Calculated properties

Within PET-OMAD-S (machine-learned potential), Sn5SSe2Te2 (R3m, rhombohedral) is found to have a Voigt–Reuss–Hill shear modulus of 21.76 GPa, a Young's modulus (Voigt–Reuss–Hill average) of 56.75 GPa, a single-crystal elastic constant C11 of 76.21 GPa, a single-crystal elastic constant C12 of 25.79 GPa, a single-crystal elastic constant C13 of 41.99 GPa and a single-crystal elastic constant C33 of 62.33 GPa.
rutile VO2 (P42/mnm, tetragonal) (+1.5% biaxial strain in the (110) plane) was studied in DFT-PBEsol (remark: without LO-TO splitting), where its highest phonon wavenumber at q = 0 (without LO–TO splitting) equals 673 cm^-1. As measured, unstrained VO2 (low-temperature phase, P21/c) has a highest zone-centre phonon of 710 cm⁻¹ (infrared-active, E perpendicular to a_m, infrared spectroscopy).
L12 Pd3Sn (+3% biaxial strain in the (110) plane) was studied in DFT-r2SCAN (remark: without LO-TO splitting), where its highest phonon wavenumber at q = 0 (without LO–TO splitting) equals 200 cm^-1.
Within DFT-r2SCAN, Sn2CGe (P63mc) is found to have a lowest zone-centre optic mode frequency (negative when imaginary) of 39.78 cm^-1.
D022 TaAl3 (+2% biaxial strain in the (001) plane) was studied in optB86b-vdW, where its computed energy gap equals 0.00 eV. As measured, unstrained TaAl3 (I4/mmm) has a band gap of 0 eV (metallic, no gap).
Sr2CoO3 (Immm, orthorhombic) was studied in DFT-HSE06, where its magnetization M equals 0.17 μB/atom.
TaTi2SiC4 (P3m1, trigonal) (-1.6% uniaxial strain along [0001]) was studied in DFT-HSE06, where its computed energy gap equals 0.00 eV.
Within PET-OMAD-S (machine-learned potential), SrMgNH (R3m, rhombohedral) (remark: doubtful: the cell is unstable against strain in DFT) is found to have a single-crystal elastic constant C11 of 113.8 GPa, a single-crystal elastic constant C12 of 43.96 GPa, a single-crystal elastic constant C13 of 8.37 GPa, a single-crystal elastic constant C33 of 163.0 GPa and a single-crystal elastic constant C44 of 42.95 GPa.
Ca2YAuO6 (Fm-3m, cubic) was studied in DFT-PBEsol (remark: doubtful), where its effective mass of electrons equals 0.46 m₀.
Within r2SCAN+rVV10, Fe6Co3SiGe2 (C2/m) is found to have a density of states within about 0.4 eV of the Fermi energy of 0.683 states/eV per atom, a spin polarization near E_F of -41.20 %, a max. atomic spin moment m_s of 2.831 μB and a formation energy referenced to the P4/mmm phases of Fe2CoGe and Fe2CoSi of 5.434 meV/atom.
Within DFT-PBEsol, Rb3GaP2O8 (C2/m, monoclinic) is found to have a V/N of 14.1 Å^3/atom.
ScAgCuSn (F-43m, cubic) was studied in r2SCAN+rVV10, where its density of states within about 0.2 eV of the Fermi energy equals 0.297 states/eV per atom and its average Fermi velocity equals 8.066 10⁵ m/s.